Task: estimate the r2SCAN result for KInSiS4 (I-4).
Answer: volume 29.0 Å³/atom

Task: estimate the r2SCAN+U result for Ag3Co2F7 (P1, #1).
Answer: volume 13.0 Å³/atom

Task: estimate the r2SCAN result for PbHfF6 (Fm-3m, #225).
Answer: volume 22.2 Å³/atom

Q: What does r2SCAN give for Gd3PbN (Pm-3m, #221)?
A: The volume is 23.2 Å³/atom.